DFT results

According to HISS, C on O's site with added H near the interface of amorphous Al2O3 on amorphous InGaZnO4 (1.2 Å into the amorphous InGaZnO4 from interface 1) (remark: one site in one model; a metastable level in HSE06; includes a wider rearrangement of the stack; the same calculation in HSE06 missed its lab check) has a Fermi level above the amorphous InGaZnO₄ VBM at which charge states +4 and +3 have equal formation energy of 2.39 eV.
At the r2SCAN on r2SCAN+rVV10 geometries level, a C atom (bonded to H, N and 2 C; C-N 1.47 Å, C-C 1.54 Å) of intact adsorbed SiH3(NiPr2) on hydroxylated (-111) surface of monoclinic ZrO₂ with 4.5 bridging OH groups per nm² (coverage 0.75 per nm²) (remark: a bond of the surface opens) shows a ground-state QTAIM charge of C of 0.43 e, a Bader charge on C in the core-hole state, including the charge of the hole of -0.69 e and a core-hole-induced increase in the adsorbate's Bader electron count (overestimates CT) of 0.14.
At the harmonic transition-state theory on optB88-vdW//rev-vdW-DF2 level, the reaction Al(N(CH3)2)2(iPr-amd)* → Al(N(CH3)2)(iPr-amd)* + N(CH3)2* on Al/Cu-terminated θ-CuAl2(101) (iPr-amd: N,N'-diisopropylacetamidinate) (remark: the same calculation in rev-vdW-DF2 missed its lab check on barriers) shows a log10 of the rate constant of the forward reaction in s⁻¹ at 200 °C of 10.7, a log10 of the rate constant of the forward reaction in s⁻¹ at 300 °C of 11.1, a log10 of the rate constant of the forward reaction in s⁻¹ at 400 °C of 11.4, a log10 k_b (s⁻¹ per site, unit coverages) at 300 °C of 4.7 and a log10 of the reactive uptake coefficient per gas-surface collision at T = 300 °C of 0.0.
According to RPBE on r2SCAN geometries, Ir interstitial in a-W₅₀Si₂₀N₃₀ (relaxed from the largest voids, mean over sites) (remark: not checked against measurements; a learned potential made the glass) has an E_sol vs. bulk Ir of 0.43 eV.
According to B3LYP-D4/C-PCM, the first intermediate in the aqueous cleavage of the Si-Si bond of Si(SiH3)(OH)2-SiH3 (a cluster model of silicon) by water (6 further explicit waters, in pure water, associative path; at this point: adduct) has a Si–Si_LG distance (LG: leaving group) of 2.450 Å.
At the RPBE//rev-vdW-DF2 level, CH₃CHOH on Mo(110) in the presence of preadsorbed EtCp (2.3 ligands/nm²) (1.75 nm² cell) (remark: the same calculation in rev-vdW-DF2 missed its lab check on clean surfaces; the clean surface's cell may differ in width) shows a ΔE_ads relative to the clean surface (positive = weaker adsorption) of 0.47 eV.
According to r2SCAN on r2SCAN+rVV10 geometries, the reaction Nb-O + HBr → Nb-Br + H-O of one molecule with one Nb-O bond in non-crystalline Nb₂O₅ (at one 1.94 Å bond picked as typical, with the attacked Nb bonded to 7 O, and the leaving O to 2 Nb at an angle of 166° to the bond) (remark: not checked against measurements; a learned potential made the glass; the search is unsure in glasses with a metal) has a ΔE(free molecule + empty glass → pre-reaction complex) of 1.34 eV.
At the r2SCAN+rVV10 level, the removal of one surface atom as H2O(g) on OH-terminated amorphous Ta₂O₅ (restructured, HCl uptake of 1.6 molecules nm⁻²) (1.27 nm² cell) (remark: not checked against measurements; an upper bound; one patch of a glass that a learned potential made; the starting surface has a lower form) shows a minimum removal energy over the sites sampled, any ligands coming from the surface of 0.81 eV.
According to PBEsol (partly with r2SCAN force constants) + T-matrix and Boltzmann transport, the O vacancy in ZnInGaO₄ (#160) (ordered model, (1 Ga + 3 Zn)-coordinated O site, neutral, 1e20 defects/cm³, averaged over directions) (remark: the same calculation in r2SCAN missed its lab check; the real, disordered material conducts heat much less well; probably a little high, from the phonon mesh; a lower structure may have been missed; this charge state may not be the stable one) has a defect contribution to the thermal resistivity at 300 K of 14 m K/kW.
According to optB88-vdW//rev-vdW-DF2, the reaction Hf(NH2)CpCl3* → HfCp(NH)Cl3* + H* on Hf/N-terminated HfN(100) (remark: the same calculation in rev-vdW-DF2 missed its lab check) has an E_a from the adsorbed reactant of 1.07 eV.
According to rev-vdW-DF2, an ordered monolayer of the phosphonic acid C6H6F9O3P (R-PO(OH)2 → RPO3H* + ½ H2, R = 1H,1H,2H,2H-perfluorohexyl) on unfunctionalized TiN(100) (3.2 molecules per nm², 2 per cell) (remark: this kind of calculation missed its lab check; such tilts were far too large) has an average tilt of the tails away from the perpendicular to the surface of 42 °.
According to LC-ωPBE-D3(BJ)/SMD//B3LYP-D4, the cleavage of the Si–O bond by aqueous OH⁻ in the SiF₃-OSi(OH)₃ cluster model of SiO₂ (4 further explicit waters, etchant at 1 mol/L, associative path) (remark: this method missed its lab check) has a free energy of the pre-reaction complex with respect to the isolated reactants at 25 °C of -29.3 kJ mol⁻¹, a G(first intermediate, adduct) − G(separated reactants) at 25 °C of -32.0 kJ mol⁻¹, a free energy of the second transition state (2 hydrogen transfers) with respect to the isolated reactants at 25 °C of -33.8 kJ mol⁻¹, a relative free energy at 25 °C of the adduct formed as the second intermediate, with the sum of the isolated reactants set to zero of -87.0 kJ mol⁻¹, a relative Gibbs energy of the third transition state (Si-O bond formation, 25 °C, separated reactants = 0) of -50.8 kJ mol⁻¹ and a ΔG(separated reactants → adduct IM3) at 25 °C of -59.6 kJ mol⁻¹.